{"compound": "Sn2TeSSe2", "system": "sheet", "method": "PBE", "remark": "doubtful", "work function [eV]": 5.07}
{"compound": "PdTa2S5", "system": "sheet", "method": "PBEsol", "work function [eV]": 5.56}
{"compound": "ReSSe", "system": "sheet, on the lattice of WSSe", "method": "r²SCAN", "remark": "doubtful", "work function [eV]": 4.30}
{"compound": "GeBi2Te4", "system": "sheet", "method": "r2SCAN+SOC", "remark": "doubtful", "work function [eV]": 5.22}
{"compound": "Ti2VS4Se2", "system": "sheet", "method": "LDA", "remark": "doubtful", "work function [eV]": 5.81}
{"compound": "Sn2Si2S4TeSe3", "system": "sheet", "method": "PBEsol", "remark": "doubtful", "work function [eV]": 5.17}
{"compound": "NbSeTe", "system": "sheet, isotropic in-plane strain of -2%", "method": "r²SCAN", "work function [eV]": 5.21}
{"compound": "MoSe2", "system": "sheet", "method": "PBE", "work function [eV]": 4.56}
{"compound": "NiCoSeTe", "system": "sheet", "method": "revPBE", "remark": "doubtful", "work function [eV]": 4.24}
{"compound": "ordered TiS0.5Se1.5", "system": "sheet", "method": "PBE", "work function [eV]": 5.35}
{"compound": "MnPTe3", "system": "sheet", "method": "optB86b-vdW", "work function [eV]": 4.47}
{"compound": "Pt3Te2", "system": "sheet, isotropic in-plane strain of +2%", "method": "PBE", "work function [eV]": 4.10}
{"compound": "ordered ZrSe1.5Te0.5", "system": "sheet, constrained to the W2Se3Te lattice", "method": "HSE06", "remark": "doubtful: this k-mesh is coarse for a metal", "work function [eV]": 4.95}
{"compound": "TaSnS2Se2", "system": "sheet, +1.6% biaxial strain in its plane", "method": "MS2", "remark": "doubtful", "work function [eV]": 5.27}
{"compound": "TaSe2", "system": "sheet", "method": "AM05", "work function [eV]": 5.46}
{"compound": "WTaTe4", "system": "sheet", "method": "PBE", "work function [eV]": 4.78}
{"compound": "MoTe2", "system": "sheet, +1% uniaxial strain in its plane, at right angles to a shortest lattice vector", "method": "LDA", "work function [eV]": 4.82}
{"compound": "ordered FeSe0.5Te0.5", "system": "sheet", "method": "r²SCAN", "remark": "doubtful", "work function [eV]": 5.36}
{"compound": "ordered MoSe0.5Te1.5", "system": "sheet, isotropic in-plane strain of +3%", "method": "LDA", "remark": "doubtful", "work function [eV]": 4.75}
{"compound": "Hf3VSe8", "system": "sheet", "method": "PBEsol", "remark": "doubtful", "work function [eV]": 5.25}
{"compound": "ZnSc2S4", "system": "sheet, constrained to the ZnAl2S4 lattice", "method": "PBEsol", "remark": "doubtful", "work function [eV]": 6.75}
{"compound": "SnTaSe4", "system": "sheet", "method": "PBE", "work function [eV]": 5.32}
{"compound": "SnHgSeTe", "system": "sheet", "method": "WC", "remark": "doubtful", "work function [eV]": 4.67}
{"compound": "NbSSe", "system": "sheet, isotropic in-plane strain of -1%", "method": "PBE", "remark": "doubtful", "work function [eV]": 5.59}